First-principles data

[MACE-MPA-0 (machine-learned potential)] K2OsBr6 in Fm-3m (remark: without LO-TO splitting): highest optical phonon frequency at Γ = 202 cm⁻¹